{"compound": "fivefold-coordinated site on GaF3(01-12)", "system": "top Ga atom (originally bonded to 5 F) carrying 3 OH (the surface has 3 F fewer), surface area of 2.01 nm² per cell", "method": "r²SCAN+rVV10", "Bader charge of the Ga atom [e]": 2.12, "total Bader charge of the ligands [e]": -1.88, "outward displacement of the Ga atom [Å]": 0.02, "length of the Ga atom's shortest bond to the surface [Å]": 1.88, "number of the Ga atom's remaining bonds to the surface": 2}